Computed values

When ScTe (scandium monotelluride) [Fm-3m] is calculated with r²SCAN, the DOS within ~0.4 eV of EF is 0.811 states/eV per atom.
When a neutral Hf vacancy in Hf2Nb2VC5 [R-3m] (40-atom cell) is calculated with HSE, the DOS within ~0.4 eV of EF is 0.202 states/eV per atom.
We ran MVS on a neutral strontium vacancy (V_Sr) in strontium palladium germanide (Sr2Pd3Ge) [R-3m] (24 atoms/cell) and found that its DOS within ~0.4 eV of EF is 0.296 states/eV per atom.
When neutral arsenic on the sulfur site (As_S) (site 2 of 2) in AsS2Sc4Si [P2/m] (32 atoms/cell) is calculated with DFT-LDA, the DOS within ~0.4 eV of EF is 0.268 states/eV per atom.
We ran TM on a neutral sulfur vacancy (V_S) (next to 1 Pt and 2 Sn) in a sheet of tantalum tin platinum sulfide (TaSnPtS6) (27 atoms/cell) and found that its DOS within ~0.4 eV of EF is 0.254 states/eV per atom.
When intermetallic WRu2Zn [Fm-3m] is calculated with GGA-PBEsol, the DOS within ~0.4 eV of EF is 0.221 states/eV per atom.
When neutral zinc on the platinum site (Zn_Pt) (site 3 of 3) in intermetallic Pt5PdZn2 [Pbam] (32 atoms/cell) is calculated with HSE, the DOS within ~0.4 eV of EF is 0.585 states/eV per atom.
When β-molybdenum digermanide is calculated with DFT-LDA, the DOS within ~0.4 eV of EF is 0.267 states/eV per atom.